DFT results

Al2NP (P3m1), neutral N-on-P antisite, 36-atom cell, from the pure elements / MACE-MPA-0 (machine-learned potential) / formation energy: -1.59 eV
Si3C (Imm2), neutral Si vacancy (site 2 of 3), 40-atom cell, Si-rich / PBEsol / formation energy: 1.00 eV
HfCu (Pm-3m), (110) surface, 11.3 Å film / PW91 / mean density of states in a window of roughly ±0.2 eV centred on E_F: 1.408 states/eV per atom
InGaSe2 (Cm), sheet, 2 layers / PBE+D3 / calculated minimum vertical band gap: 1.322 eV
monoclinic SnPtS4 (P2/m, monoclinic) / PET-OMat-S+D3(BJ) (machine-learned potential) (remark: without LO-TO splitting) / highest Γ-point phonon frequency: 336 cm⁻¹
HInO2 (Pmn21), neutral F interstitial, 32-atom cell, from the pure elements / r²SCAN / formation energy: 1.05 eV
3R-CuGaO2, (11-20) facet, 8.9 Å thin film / r2SCAN+D4 / surface formation energy: 1.39 J/m^2
TaMoS4, 2D sheet / WC / mean density of states in a window of roughly ±0.4 eV centred on E_F: 0.430 states/eV per atom
CdZn3S2Se2 (P3m1), (11-20) surface, 8.0 Å film / r²SCAN (remark: doubtful: it includes the strain energy of another functional's geometry) / surface formation energy: 0.34 J/m^2
hexagonal NbSe2 (P63/mmc, hexagonal), neutral vacancy on the Se sublattice (site 1 of 2), 36-atom supercell / vdW-DF-C09 / mean density of states in a window of roughly ±0.4 eV centred on E_F: 0.606 states/eV per atom
tetragonal Th2GaH4 (I4/mcm, tetragonal), Sn incorporated on the Ga sublattice, 1 in every 6 substituted / r²SCAN (remark: doubtful: the average over energy may be far from the value at the Fermi level itself, and can even change the other way) / mean density of states in a window of roughly ±0.4 eV centred on E_F: 0.236 states/eV per atom
Al2Ga2NAs3 (C2) / r²SCAN / conduction-band effective mass: 0.11 m0
orthorhombic ordered Hf0.5Zr0.5O2 (Cmmm, orthorhombic), (010) facet, 13.8 Å thin film / PBEsol / surface formation energy: 1.06 J/m^2
rhombohedral MgSiN2 (R3m, rhombohedral) / PBE+D3(BJ) / elastic stiffness c44: 55.31 GPa
Cu4Al (R-3m), (10-11) surface, 4.5 Å film / PBEsol / surface formation energy: 1.50 J/m^2
Ca2TiRuO6 (P4/mmm) / PBE / mean density of states in a window of roughly ±0.4 eV centred on E_F: 0.354 states/eV per atom / spin polarization P close to the Fermi level: -2.33 % / maximum spin magnetic moment on a single atom: 0.124 μB
orthorhombic TaWGe4 (Cmmm, orthorhombic), (100) facet, 4.7 Å thin film / WC / vacuum work function: 4.43 eV
B20 MnSi (P213), (001) surface, 6.7 Å film / r²SCAN / net magnetization: 1.07 Bohr magnetons per atom
trigonal PtSeTe (P3m1, trigonal), 2D sheet, 2 layers thick / PBE / mean density of states in a window of roughly ±0.2 eV centred on E_F: 0.226 states/eV per atom
InAl2P2As (P3m1), (11-20) surface, 4.0 Å film / PBEsol / ionisation energy: 5.73 eV
Nb4SiGe2Sn3 (Imm2) / PBEsol / mass density: 7.279 g/cm^3 / mean NN distance: 2.587 Å / a: 3.693 Å / unit-cell parameter b: 5.190 Å / cell length c: 21.45 Å / mean bond length at the Si site for 4-fold coordination: 2.519 Å
monoclinic ordered InSbS1.5Te1.5 (Cm, monoclinic), 2D sheet, thickness 1 layer / PET-OMat-S+D3(BJ) (machine-learned potential) / cleavage energy: 0.34 J/m^2
trigonal TaNbC (P3m1, trigonal), neutral Ta-on-Nb antisite defect, 27-atom supercell / PBEsol / average outward relaxation of the first-neighbor shell around the defect: -0.007 Å / displacement d_max of the most displaced host atom: 0.007 Å
In4Al2As3Sb3 (P3m1), Ge substituting for Sb (site 3 of 3), 1 in 9 / PBEsol / energy of substitution: 0.73 eV